crystal, space group, system, theory, remark, result
Pb3STe2, I4/mmm, -, LDA, doubtful: the gap is so narrow that the bands may be inverted, hole mass (harmonic mean over directions) 0.112 m_e
α-quartz-type AsGaO4, -, -, r2SCAN, doubtful, hole mass (harmonic mean over directions) 3.586 m_e
SnGeBi4Te8, C2/m, "sheet, 1 layer", GLLB-SC, -, hole mass (harmonic mean over directions) 0.642 m_e
MoSTe, Cm, "2D sheet, 1 layer", rVV10, doubtful, hole mass (harmonic mean over directions) 1.209 m_e
C2Ge3O2S2Si, P1, -, PBE, doubtful, hole mass (harmonic mean over directions) 1.887 m_e
HfN8Pb2Si3, C2, -, PBE, doubtful: the gap is so narrow that the bands may be inverted, hole mass (harmonic mean over directions) 2.110 m_e
LaLu5O12Sc2, Cm, -, PBE, doubtful, hole mass (harmonic mean over directions) 2.286 m_e
AsGa3PSb, Imm2, -, LDA, -, hole mass (harmonic mean over directions) 0.075 m_e; shear modulus (Hill average) 42.61 GPa; Young's modulus (Hill average) 106.6 GPa; Poisson's ratio (Hill average) 0.251; Vickers hardness (empirical estimate) 6.434 GPa
CaHf2O6Sr, I-42m, -, PBE, -, hole mass (harmonic mean over directions) 1.082 m_e
Sn2PtSSe5, Cm, "sheet, 2 layers", PBE+D3(BJ), -, hole mass (harmonic mean over directions) 1.199 m_e
AsCa2Cl, P3m1, -, MS2, doubtful, hole mass (harmonic mean over directions) 1.022 m_e
MoSeTe, R3m, -, LDA, -, hole mass (harmonic mean over directions) 1.047 m_e; shear modulus (Hill average) 38.62 GPa; Young's modulus (Hill average) 93.98 GPa; elastic constant C11 165.9 GPa; elastic constant C12 39.61 GPa
BrCl5Rb2Sn2, Cmmm, -, SCAN, -, hole mass (harmonic mean over directions) 0.092 m_e
Al5As3PSb, Cm, -, LDA, -, hole mass (harmonic mean over directions) 0.342 m_e
3R-MoS2, R3m, "sheet, 1 layer", LDA, -, hole mass (harmonic mean over directions) 0.556 m_e
HfSSe, C2/m, -, r2SCAN+D3(BJ), -, hole mass (harmonic mean over directions) 0.282 m_e
AsGa6PSb4, Cm, -, r2SCAN, -, hole mass (harmonic mean over directions) 0.080 m_e; energy of mixing from Ga3Sb2As and Ga3Sb2P in the Imm2 structure 0.510 meV/atom
Si3GeCSn, P1, -, r2SCAN, -, hole mass (harmonic mean over directions) 0.250 m_e
Bi3SbTe6, Pm, "sheet, 1 layer", LDA, -, hole mass (harmonic mean over directions) 0.439 m_e
Al8Te3Se3S2, Pm, -, r2SCAN, -, hole mass (harmonic mean over directions) 0.338 m_e
ScGa2AlN4, P2/m, -, PBEsol, doubtful, hole mass (harmonic mean over directions) 0.586 m_e
GaGeO7ScSi, P1, -, r2SCAN, -, hole mass (harmonic mean over directions) 2.982 m_e; shear modulus (Hill average) 64.39 GPa; Young's modulus (Hill average) 169.9 GPa; Poisson's ratio (Hill average) 0.320; longitudinal speed of sound in a polycrystal 7.441 km/s; transverse speed of sound in a polycrystal 3.830 km/s
Na3S4Se2Y3, P-1, -, r2SCAN, -, hole mass (harmonic mean over directions) 0.589 m_e; highest zone-centre vibration of the computed cell 266.0 cm⁻¹; energy of mixing from NaYS2 and NaYSe2 in the R-3m structure 5.139 meV/atom
GeMg2O8SiZn2, Imm2, -, PBE, -, hole mass (harmonic mean over directions) 1.209 m_e; shear modulus (Hill average) 84.08 GPa; Young's modulus (Hill average) 216.4 GPa; highest zone-centre vibration of the computed cell 757.2 cm⁻¹; energy of mixing from MgZnSiO4 and MgZnGeO4 in the Imma structure 4.296 meV/atom; Poisson's ratio (Hill average) 0.287